First-principles data

When tetragonal LaMg2Ge in P4/mmm, No. 123 is calculated with r2SCAN meta-GGA, the lightness in the CIE L*a*b* color space is 83, the colour parameter a* is 0.00, the b* coordinate in CIELAB colour space is 6 and the C* value in CIELAB color space is 6.
When trigonal BaPt2O6 in P-31m, No. 162 is calculated with r2SCAN meta-GGA, the density of states at the Fermi level is 0.077 per eV per atom.
We ran r²SCAN+U on monoclinic CsMn3O6 in C2, No. 5 and found that its Néel temperature is 45 K, its MFA critical temperature Tc is 124 K, its θCW is 42 K, its magnon band width is 29 meV and its max. magnon speed is 2.6 km s⁻¹.
When Cs2K4Be2O5 in C2/m is calculated with r2SCAN meta-GGA, the effective mass of conduction electrons along a direction inclined 18° to the reciprocal lattice vector a* is 0.41 m₀ and the effective electron mass m*e (⊥ to that direction) is 0.46 m₀.
We ran r2SCAN meta-GGA on AgTi3S6 in R-3 and found that its average atomic basin volume of silver from Bader analysis is 18.1 Å^3, its average atomic basin volume of titanium from Bader analysis is 8.9 Å^3 and its average atomic basin volume of sulfur from Bader analysis is 25.2 Å^3.
We ran r²SCAN+rVV10 shifted to the HSE06 gap on Cs3Pm3PuS8 in R-3m and found that its refractive index extrapolated to infinite wavelength is 2.14, its optical permittivity ε_opt is 4.57, its n(589 nm) is 2.27, its long-wavelength birefringence is 0.161, its birefringence at a wavelength of 589 nm is 0.261 and its threshold energy for direct absorption of 1 per micrometer is 2.36 eV.
We ran r²SCAN+U on triclinic Mg2FeV3O11 in P-1, No. 2 and found that its elastic tensor component C45 is -3.1 GPa, its elastic tensor component C46 is 0.7 GPa and its elastic tensor component C56 is 1.3 GPa.
When monoclinic scandium vanadate (ScVO4) in C2/m, No. 12 is calculated with r2SCAN meta-GGA, the absolute value of eQV_zz/h at the vanadium nucleus is 5.12 MHz and the highest nuclear quadrupole resonance frequency of vanadium is 1.05 MHz.
We ran r2SCAN meta-GGA on tetragonal Fe15ZnAl4 in P4/mmm, No. 123 and found that its magnetization is 1.77 T and its electron spin polarisation at εF is -53 %.
We ran r2SCAN meta-GGA on L12 Mn3Sb and found that its average Bader charge of Mn is 0.30 e and its average Bader charge of Sb is -0.91 e.
When CaAgSn3 in Cm is calculated with r2SCAN meta-GGA, the density of states at the Fermi level is 0.27 per eV per atom.
We ran r2SCAN meta-GGA on orthorhombic Ca3Pd3Al in Cmcm, No. 63 and found that its reflectivity (450 nm) is 47 %, its reflectivity (550 nm) is 50 %, its reflectivity (633 nm) is 67 % and its reflectivity (650 nm) is 70 %.
We ran r2SCAN meta-GGA on monoclinic La2CuAl2 in C2/m, No. 12 (remark: metallic, and in good metals electrons carry most of the heat) and found that its K/G is 2.02, its longitudinal speed of sound is 3.63 km s⁻¹, its transverse speed of sound is 1.98 km s⁻¹, its mean sound velocity vm is 2.21 km s⁻¹, its T_Debye is 229 K and its minimum lattice thermal conductivity is 0.51 W/(m·K).
When MgTaRu2 in P4/mmm is calculated with r2SCAN meta-GGA, the dNN(Ta–Ru) is 2.67 Å and the dNN(Mg–Ru) is 2.75 Å.
We ran r2SCAN meta-GGA on tetragonal Gd2Sc2Ga2O in I4/mmm, No. 139 and found that its number of electrons in occupied 4s states per Ga atom is 1.2, its Ga 4s-band center vs. EF (occupied states) is -6.11 eV, its number of electrons in occupied 4p states per Ga atom is 2.6, its Ga 4p-band center vs. EF (occupied states) is -1.38 eV, its number of electrons in occupied 2p states per O atom is 4.9 and its O 2p-band center vs. EF (occupied states) is -6.25 eV.
We ran r²SCAN+rVV10 on MgCdSe2 in Cm and found that its elastic tensor component C44 is 20.7 GPa, its elastic tensor component C55 is 16.7 GPa, its elastic tensor component C66 is 11.5 GPa, its elastic tensor component C15 is 2.5 GPa, its elastic tensor component C25 is 5.6 GPa and its elastic tensor component C35 is -8.4 GPa.